Simulation summary

Compound & System & Method & Remark & Core-level Si 2p3/2 binding energy (from the vacuum level of the adsorbate-free surface, calibrated to one measured line) [eV] & Core-level Si 2p3/2 binding-energy shift (relative to the substrate's own line) [eV] \\
\hline
dried a-SiO2 slab with a free OH coverage of 1.4 nm⁻² and strained Si exposed at the surface & surface Si atom (bonded to 3 O, and to F of the adsorbate; 1.2 Å below the adsorbate-free surface's top heavy atom) beside reacted F2 (split into 2 × F (on Si)), adsorbed at a surface density of 0.69 × 10¹⁴ per cm² & HSE06 ΔSCF on r2SCAN+rVV10 geometries & its lab check passed, but had no case like this; one small patch, and a learned potential made the glass; the surface is metastable, as it has a lower form; other products may be lower & 109.31 & 0.46 \\
clean Si(100)-p(2×2) with buckled dimers & surface Si atom (bonded to 3 Si, and to Cl of the adsorbate; 0.3 Å below the adsorbate-free surface's top heavy atom) beside reacted SiMe2Cl2 (split into C2H6ClSi (on Si) and Cl (on Si)), adsorbed at a surface density of 0.85 × 10¹⁴ per cm² & HSE06 ΔSCF on r2SCAN+rVV10 geometries & its lab check passed, but had no case like this; other products may be lower & 105.17 & 0.88 \\